| formula | symmetry | case | functional | remark | result | lab value |
|---|---|---|---|---|---|---|
| In2Al5As4P3 | R3m | - | PET-OMat-S (machine-learned potential) | - | C44 32.84 GPa; Voigt-Reuss-Hill Poisson ratio ν_VRH 0.262; theoretical Vickers hardness (H_v, empirical model) 5.603 GPa; longitudinal wave velocity of the polycrystalline aggregate 5.539 km/s; aggregate shear-wave velocity V_S 3.144 km/s; Debye temperature from elastic constants 361.2 K | - |
| CoIn2 | Fm-3m | on the lattice of PdIn2 | PBEsol | - | C44 28.63 GPa; highest spin magnetic moment among all atomic sites 0.000 Bohr magnetons; Voigt-Reuss-Hill Poisson ratio ν_VRH 0.248; longitudinal wave velocity of the polycrystalline aggregate 3.501 km/s; aggregate shear-wave velocity V_S 2.026 km/s; Debye temperature from elastic constants 241.1 K | - |
| Hf4MnPd3 | P4/mmm | on the lattice of Ti4MnPd3 | PBEsol | - | C44 107.4 GPa | - |
| Mn2AlZn | P4/mmm | - | HISS | doubtful | C44 74.94 GPa; Voigt-Reuss-Hill Poisson ratio ν_VRH 0.200; longitudinal wave velocity of the polycrystalline aggregate 5.412 km/s; aggregate shear-wave velocity V_S 3.314 km/s; Debye temperature from elastic constants 434.7 K | - |
| Cs3Li3As2 | R-3m | - | MACE-MPA-0 (machine-learned potential) | - | C44 9.94 GPa; Voigt-Reuss-Hill Poisson ratio ν_VRH 0.309; longitudinal wave velocity of the polycrystalline aggregate 2.642 km/s; aggregate shear-wave velocity V_S 1.389 km/s; Debye temperature from elastic constants 141.8 K | - |
| Ga5N4As | R3m | - | PET-MAD-S 1.6 (machine-learned potential) | - | C44 69.01 GPa; Voigt-Reuss-Hill Poisson ratio ν_VRH 0.289; theoretical Vickers hardness (H_v, empirical model) 10.86 GPa; longitudinal wave velocity of the polycrystalline aggregate 6.327 km/s; aggregate shear-wave velocity V_S 3.448 km/s; Debye temperature from elastic constants 484.9 K | - |
| NiAlSn | F-43m | - | PBEsol | - | C44 54.13 GPa; Voigt-Reuss-Hill Poisson ratio ν_VRH 0.298; longitudinal wave velocity of the polycrystalline aggregate 5.309 km/s; aggregate shear-wave velocity V_S 2.850 km/s; Debye temperature from elastic constants 369.0 K | - |
| SrLiZnAs2 | I-4m2 | - | PET-MAD-S 1.6 (machine-learned potential) | - | C44 23.29 GPa; Voigt-Reuss-Hill Poisson ratio ν_VRH 0.265; longitudinal wave velocity of the polycrystalline aggregate 4.269 km/s; aggregate shear-wave velocity V_S 2.413 km/s; Debye temperature from elastic constants 290.9 K | - |
| Pb7Sn2 | P-31m | - | MACE-MPA-0 (machine-learned potential) | - | C44 8.49 GPa; Voigt-Reuss-Hill Poisson ratio ν_VRH 0.395; longitudinal wave velocity of the polycrystalline aggregate 2.328 km/s; aggregate shear-wave velocity V_S 0.971 km/s; Debye temperature from elastic constants 104.5 K | - |
| Mg4PdHg2 | R-3m | - | MACE-MPA-0 (machine-learned potential) | - | C44 15.20 GPa; Voigt-Reuss-Hill Poisson ratio ν_VRH 0.319; longitudinal wave velocity of the polycrystalline aggregate 3.266 km/s; aggregate shear-wave velocity V_S 1.684 km/s; Debye temperature from elastic constants 203.6 K | - |
| Pb2Cd2SnSe5 | R-3m | R-3m order with 25% unlike pairs | PET-OMat-S (machine-learned potential) | - | C44 21.97 GPa; maximum phonon frequency at Γ (simulation cell) 156.4 cm⁻¹; ΔE relative to the R-3m ordered structure (0% unlike pairs) -1.257 meV atom⁻¹; Voigt-Reuss-Hill Poisson ratio ν_VRH 0.335; longitudinal wave velocity of the polycrystalline aggregate 3.284 km/s; aggregate shear-wave velocity V_S 1.637 km/s | - |
| In3Al4AsBi6 | R3m | - | PET-OMAD-S (machine-learned potential) | - | C44 18.44 GPa; Voigt-Reuss-Hill Poisson ratio ν_VRH 0.293; longitudinal wave velocity of the polycrystalline aggregate 3.291 km/s; aggregate shear-wave velocity V_S 1.782 km/s; Debye temperature from elastic constants 184.5 K | - |
| Ag4Cd5Al | P4/mmm | - | MACE-MPA-0 (machine-learned potential) | - | C44 8.67 GPa; Voigt-Reuss-Hill Poisson ratio ν_VRH 0.411; longitudinal wave velocity of the polycrystalline aggregate 2.941 km/s; aggregate shear-wave velocity V_S 1.143 km/s; Debye temperature from elastic constants 143.0 K | - |
| ZrRuIr2 | P4/mmm | - | MACE-MPA-0 (machine-learned potential) | - | C44 165.2 GPa; Voigt-Reuss-Hill Poisson ratio ν_VRH 0.278; longitudinal wave velocity of the polycrystalline aggregate 5.265 km/s; aggregate shear-wave velocity V_S 2.919 km/s; Debye temperature from elastic constants 385.6 K | - |
| Mg3Pb4S7 | R-3m | - | PET-MAD-S 1.6 (machine-learned potential) | - | C44 45.93 GPa; Voigt-Reuss-Hill Poisson ratio ν_VRH 0.267; longitudinal wave velocity of the polycrystalline aggregate 4.334 km/s; aggregate shear-wave velocity V_S 2.444 km/s; Debye temperature from elastic constants 286.1 K | - |
| NpSb | P4/mmm | - | PET-OMat-S (machine-learned potential) | - | C44 18.88 GPa; Voigt-Reuss-Hill Poisson ratio ν_VRH 0.341; longitudinal wave velocity of the polycrystalline aggregate 2.889 km/s; aggregate shear-wave velocity V_S 1.419 km/s; Debye temperature from elastic constants 160.5 K | - |
| Ta4Mo2C3 | P3m1 | on the lattice of Ta4Cr2C3 | PET-OMat-S (machine-learned potential) | - | C44 130.3 GPa; Voigt-Reuss-Hill Poisson ratio ν_VRH 0.312; longitudinal wave velocity of the polycrystalline aggregate 6.136 km/s; aggregate shear-wave velocity V_S 3.209 km/s; Debye temperature from elastic constants 458.8 K | - |
| MgHf4InC2 | P-6m2 | - | PET-OMat-S (machine-learned potential) | - | C44 42.19 GPa; Voigt-Reuss-Hill Poisson ratio ν_VRH 0.251; longitudinal wave velocity of the polycrystalline aggregate 4.427 km/s; aggregate shear-wave velocity V_S 2.551 km/s; Debye temperature from elastic constants 321.8 K | - |
| TiTaRu2Si4 | P4mm | - | PET-OMat-S (machine-learned potential) | - | C44 88.86 GPa; Voigt-Reuss-Hill Poisson ratio ν_VRH 0.239; longitudinal wave velocity of the polycrystalline aggregate 5.750 km/s; aggregate shear-wave velocity V_S 3.369 km/s; Debye temperature from elastic constants 451.6 K | - |
| MgSc4Ir2 | R-3m | - | MACE-MPA-0 (machine-learned potential) | - | C44 36.75 GPa; Voigt-Reuss-Hill Poisson ratio ν_VRH 0.398; longitudinal wave velocity of the polycrystalline aggregate 4.180 km/s; aggregate shear-wave velocity V_S 1.723 km/s; Debye temperature from elastic constants 214.5 K | - |
| ZrCo7 | Fm-3m | on the lattice of ZrIr7 | PBEsol | - | C44 50.23 GPa; highest spin magnetic moment among all atomic sites 2.014 Bohr magnetons; Voigt-Reuss-Hill Poisson ratio ν_VRH 0.217; longitudinal wave velocity of the polycrystalline aggregate 3.821 km/s; aggregate shear-wave velocity V_S 2.297 km/s; Debye temperature from elastic constants 309.3 K | - |
| Fe7Co5PtNi | P4mm | - | EAM (force field) | doubtful: it relaxed to a cell whose proportions differ from the given one's by over 8% | C44 124.1 GPa; Voigt-Reuss-Hill Poisson ratio ν_VRH 0.338; longitudinal wave velocity of the polycrystalline aggregate 5.364 km/s; aggregate shear-wave velocity V_S 2.651 km/s; Debye temperature from elastic constants 392.9 K | - |
| TiFe3Al2 | P4/mmm | - | PET-OMat-S (machine-learned potential) | - | C44 97.32 GPa; Voigt-Reuss-Hill Poisson ratio ν_VRH 0.273; longitudinal wave velocity of the polycrystalline aggregate 6.730 km/s; aggregate shear-wave velocity V_S 3.759 km/s; Debye temperature from elastic constants 540.0 K | - |
| CdHg3S4 | R3m | - | Stillinger-Weber (force field) | - | C44 25.09 GPa; Voigt-Reuss-Hill Poisson ratio ν_VRH 0.316; longitudinal wave velocity of the polycrystalline aggregate 3.859 km/s; aggregate shear-wave velocity V_S 2.003 km/s; Debye temperature from elastic constants 228.0 K | - |
| NiB4 | R-3m | - | PET-OMat-S (machine-learned potential) | - | C44 184.4 GPa; Voigt-Reuss-Hill Poisson ratio ν_VRH 0.237; longitudinal wave velocity of the polycrystalline aggregate 9.804 km/s; aggregate shear-wave velocity V_S 5.759 km/s; Debye temperature from elastic constants 979.9 K | - |
| RuSn2 | Fm-3m | - | vdW-DF-C09 | - | C44 24.32 GPa; Voigt-Reuss-Hill Poisson ratio ν_VRH 0.390; longitudinal wave velocity of the polycrystalline aggregate 4.136 km/s; aggregate shear-wave velocity V_S 1.758 km/s; Debye temperature from elastic constants 212.4 K | - |
| Hf2ZrW3N6 | P-62m | - | PET-OMat-S (machine-learned potential) | - | C44 166.8 GPa; Voigt-Reuss-Hill Poisson ratio ν_VRH 0.243; longitudinal wave velocity of the polycrystalline aggregate 6.359 km/s; aggregate shear-wave velocity V_S 3.704 km/s; Debye temperature from elastic constants 548.5 K | - |
| TaB | Fm-3m | on the lattice of TaC | r2SCAN | - | C44 153.4 GPa; Voigt-Reuss-Hill Poisson ratio ν_VRH 0.255; longitudinal wave velocity of the polycrystalline aggregate 6.667 km/s; aggregate shear-wave velocity V_S 3.821 km/s; Debye temperature from elastic constants 566.5 K | - |
| V4GaPb | P4/mmm | - | PET-MAD-S 1.6 (machine-learned potential) | - | C44 83.87 GPa; Voigt-Reuss-Hill Poisson ratio ν_VRH 0.299; longitudinal wave velocity of the polycrystalline aggregate 5.053 km/s; aggregate shear-wave velocity V_S 2.703 km/s; Debye temperature from elastic constants 362.7 K | - |
| CdSnO3 | R-3c | - | SevenNet-0+D3(BJ) (machine-learned potential) | - | C44 63.15 GPa; Voigt-Reuss-Hill Poisson ratio ν_VRH 0.324; longitudinal wave velocity of the polycrystalline aggregate 5.872 km/s; aggregate shear-wave velocity V_S 2.994 km/s; Debye temperature from elastic constants 429.0 K | CdSnO3 (perovskite structure, Pnma): longitudinal speed of sound 6.33 km/s (polycrystal), transverse speed of sound 3.38 km/s (polycrystal) |
| Hf3Te2Se | R32 | - | PET-OMat-S (machine-learned potential) | - | C44 111.4 GPa; Voigt-Reuss-Hill Poisson ratio ν_VRH 0.246; longitudinal wave velocity of the polycrystalline aggregate 4.441 km/s; aggregate shear-wave velocity V_S 2.578 km/s; Debye temperature from elastic constants 302.6 K | - |
| Ir3Ni | P4/mmm | - | PET-OMat-S (machine-learned potential) | - | C44 206.5 GPa; Voigt-Reuss-Hill Poisson ratio ν_VRH 0.259; longitudinal wave velocity of the polycrystalline aggregate 5.177 km/s; aggregate shear-wave velocity V_S 2.952 km/s; Debye temperature from elastic constants 408.9 K | - |